MS0 run on copper silver bromide CuAgBr2 (space group #115) finished: volume = 26 Å3/atom
r2SCAN run on zirconium aluminum carbide Zr2AlC (space group #194), on the lattice of Ta2AlC finished: DOS within ~0.2 eV of E_F = 0.541 states/eV per atom